First-principles data

| formula | case | method | remark | harmonic freq. (intensity-weighted avg.) [cm-1] |
|---|---|---|---|---|
| α-cristobalite SiO2(101) with 4.9 single silanols per nm² | band of the bend of CH bonded to two C and Hf (mixed with the C-C stretch of CH bonded to two C and Hf; the 3rd highest in wavenumber of 6 such; 4 modes per cell) at the reacting site before the step O-Hf(C5H5)2Cl* + H2O → O-Hf(C5H5)2(OH)* + HCl (earlier: HfCp2Cl2 binds at O-H and loses Cl as HCl), 1.6 nm² cell | r2SCAN+rVV10 | such values missed their lab check in r2SCAN+rVV10 | 1085 |